[PBE] CsCl-type cobalt monosilicide: density of states within about 0.2 eV of the Fermi level = 0.846 states/eV per atom, spin polarisation near the Fermi level = -57.43 %, largest spin moment on one atom = 0.552 μB
[r2SCAN] Al3CuPd3Pt [P4mm], -3.6% biaxial strain in (100), no Poisson relaxation: density of states within about 0.2 eV of the Fermi level = 0.300 states/eV per atom, mean in-plane stress, positive in tension = -16.05 GPa